InSc2Te [P6_3/mmc, #194], keeping the Sc2InSe lattice by PET-OMat-S (machine-learned potential) → Hill-averaged shear modulus GH 22.95 GPa, Young's modulus E in the Hill approximation 63.27 GPa, C11 95.54 GPa, C12 72.62 GPa, C13 88.99 GPa, C33 120.6 GPa
TiAu6In [C2/m] by PBEsol → formation enthalpy -0.25 eV atom⁻¹
Ag2SnS2Te [Cmc21], +1% uniaxial strain along [100] by MACE-MPA-0 (machine-learned potential) → cell volume per atom 28.0 Å³ per atom
FeSeO [P2_1/c, #14] by PBEsol → cell volume per atom 11.6 Å³ per atom